rev-vdW-DF2 run on reaction Ru(PhEt)(chd)* → Ru(cyclo[CH2CHCHCHCHCH])(PhEt)* + H* on Ru(0001) precovered with 7.5 NH per nm², 1.59 nm² cell, PhEt: ethylbenzene, chd: 1,3-cyclohexadiene (remark: this method missed its lab check on clean surfaces' barriers; any barrier to entering the layer is left out) finished: transition-state energy relative to the gas-phase reactant = -0.17 eV
r²SCAN+rVV10//rev-vdW-DF2 run on C2H4* → CH2CH* + H* on Ir(111) precovered with 3.9 CH3C/nm², periodic surface cell of 1.03 square nanometres (remark: the same calculation in rev-vdW-DF2 missed its lab check on clean surfaces' barriers; any barrier to entering the layer is left out) finished: transition-state energy relative to the gas-phase reactant = -0.94 eV
optB88-vdW//rev-vdW-DF2 run on dissociation of adsorbed HCOOH into adsorbed HCOO and H on F-precovered Mo(110) (10.7 F atoms per nm²), periodic surface cell of 1.12 square nanometres (remark: the same calculation in rev-vdW-DF2 missed its lab check on clean surfaces' barriers; the layer has a lower arrangement that the search missed; the barrier may be too high, as the path starts above the reactants' lowest state; any barrier to entering the layer is left out) finished: transition-state energy relative to the gas-phase reactant = -0.62 eV
r²SCAN+rVV10//rev-vdW-DF2 run on the reaction Rh(cod)(Cp)* → Rh(cod)* + (Cp)* on Rh(111) precovered with 5.1 H per nm², 1.57 nm² cell, cod: 1,5-cyclooctadiene (remark: the same calculation in rev-vdW-DF2 missed its lab check on clean surfaces' barriers; the path may rise further; any barrier to entering the layer is left out; only an estimate, as no saddle converged; the slab's lower magnetic state isn't used) finished: transition-state energy relative to the gas-phase reactant = -1.34 eV
optB88-vdW//rev-vdW-DF2 run on elementary step H2O* → OH* + H* on the Si termination of tetragonal MoSi2(112) at 7.3 nm⁻² O precoverage, periodic surface cell of 1.24 square nanometres (remark: the same calculation in rev-vdW-DF2 missed its lab check on clean surfaces' barriers; the layer has a lower arrangement that the search missed; the barrier may be too high, as the path starts above the reactants' lowest state; the surface itself rearranges; counts from the reactant's rearranged layer; the top may be too high, as its layer is in a higher form than the reactant's; may include a further rebuilding of the surface; any barrier to entering the layer is left out) finished: transition-state energy relative to the gas-phase reactant = 0.00 eV
RPBE//rev-vdW-DF2 run on the reaction SiH3I* → SiH3* + I* on Si-terminated C54-TiSi2(111) precovered with 15.4 Si per nm², 1.36 nm² cell (remark: the surface itself rearranges; the layer is metastable) finished: transition-state energy relative to the gas-phase reactant = 0.63 eV
rev-vdW-DF2 run on Cl atom transfer from adsorbed SiCl3N(CH3)2 to the Si-terminated Mo3Si(110) surface, leaving SiCl2N(CH3)2* (remark: this method missed its lab check) finished: transition-state energy relative to the gas-phase reactant = -0.40 eV
optB88-vdW//rev-vdW-DF2 run on the reaction Al(Me-amd)Cl2* → Al(Me-amd)Cl* + Cl* on Al/Sc-terminated Al3Sc(111), Me-amd: N,N'-dimethylacetamidinate (remark: the same calculation in rev-vdW-DF2 missed its lab check; an earlier saddle may be higher; the top lies below the separated reactants or products) finished: transition-state energy relative to the gas-phase reactant = -1.63 eV
optB88-vdW//rev-vdW-DF2 run on the reaction HCN* → CN* + H* on Al/Ni-terminated NiAl(110) precovered with 7.5 Al(CH3) per nm², 0.94 nm² cell (remark: the same calculation in rev-vdW-DF2 missed its lab check on clean surfaces' barriers; the barrier may be too high, as the path starts above the reactants' lowest state; the saddle has no imaginary mode on a rigid slab; the layer rearranges into a higher form than its reference, and a lower one may exist) finished: transition-state energy relative to the gas-phase reactant = 1.64 eV, ΔETS relative to the clean surface (gas-phase reference for both) = 1.76 eV
RPBE//rev-vdW-DF2 run on the reaction Ti(N(CH3)2)3(Cp)* → Ti(CH3NCH2)(N(CH3)2)2(Cp)* + H* on Al-terminated γ-TiAl(110) finished: transition-state energy relative to the gas-phase reactant = 2.01 eV
rev-vdW-DF2 run on reaction AlH3(N(CH3)3)* → AlH3* + N(CH3)3* on Al-terminated θ-CuAl2(001) precovered with 21.9 Cu per nm², periodic surface cell of 1.46 square nanometres (remark: this method missed its lab check on clean surfaces' barriers; the layer has a lower arrangement that the search missed; the barrier may be far too high, as the path may not begin at the reactant's lowest pose; the surface itself rearranges; counts from the reactant's rearranged layer; the top may be too high, as its layer is in a higher form than the reactant's; the layer is metastable) finished: transition-state energy relative to the gas-phase reactant = -1.29 eV, ΔETS relative to the clean surface (gas-phase reference for both) = -0.36 eV
RPBE//rev-vdW-DF2 run on cyclo[CH(CH2CH3)CH2CH2CH2CH2]* → cyclo[C(CH2CH3)CH2CH2CH2CH2]* + H* on Al/Co-terminated CoAl(110) finished: transition-state energy relative to the gas-phase reactant = 1.77 eV
r²SCAN+rVV10//rev-vdW-DF2 run on the reaction Ru(acac)2(CO)2* → Ru(acac)2(CO)* + CO* on Al-terminated RuAl(100) precovered with 1.9 acac per nm², 1.61 nm² cell, acac: acetylacetonate (remark: the same calculation in rev-vdW-DF2 missed its lab check on clean surfaces' barriers; the barrier may be too high, as the path starts above the reactants' lowest state; the saddle has no imaginary mode on a rigid slab; any barrier to entering the layer is left out) finished: transition-state energy relative to the gas-phase reactant = -1.79 eV
RPBE//rev-vdW-DF2 run on decomposition SiHF3* → SiHF2* + F* over MnP-structured RhSi (011), Si termination, axes b < a < c (remark: only an estimate, as no saddle converged) finished: transition-state energy relative to the gas-phase reactant = 0.34 eV
RPBE//rev-vdW-DF2 run on SiH3N(CH3)2(ads) → SiH2N(CH3)2(ads) + H(ads) on CoSi2(111) (Si termination, Si precoverage 16.1 nm⁻²), periodic surface cell of 1.12 square nanometres finished: transition-state energy relative to the gas-phase reactant = 0.84 eV
optB88-vdW//rev-vdW-DF2 run on the reaction AlH2(Cp)* → AlH(Cp)* + H* on Al/Ir-terminated IrAl(110) (remark: the same calculation in rev-vdW-DF2 missed its lab check; the saddle has no imaginary mode on a rigid slab) finished: transition-state energy relative to the gas-phase reactant = -3.43 eV
RPBE//rev-vdW-DF2 run on CH3CHO* → CH3CO* + H* on Cu(111) finished: transition-state energy relative to the gas-phase reactant = 1.26 eV
optB88-vdW//rev-vdW-DF2 run on acac loss from adsorbed SiH3OC(CH3)(CHC(CH3)(O)), giving acac* + SiH3*, on Co/Si-terminated CoSi(100), acac: acetylacetonate (remark: the same calculation in rev-vdW-DF2 missed its lab check; it probably has a faster way to split) finished: transition-state energy relative to the gas-phase reactant = -1.69 eV
RPBE//rev-vdW-DF2 run on reaction Al(CH3CH(CH2)CH3)2(Cp)* → Al(CH3CH(CH2)CH3)2* + (Cp)* on Al-terminated Al3Ti(110) finished: transition-state energy relative to the gas-phase reactant = 1.01 eV
RPBE//rev-vdW-DF2 run on SiCl4* → SiCl3* + Cl* on the Ni/Si-terminated NiSi(010) surface (lattice parameters b < a < c) finished: transition-state energy relative to the gas-phase reactant = 1.10 eV
RPBE//rev-vdW-DF2 run on Si3H8* dissociation to SiH3SiH2* + SiH3* on NiSi2(111)-Si finished: transition-state energy relative to the gas-phase reactant = 1.35 eV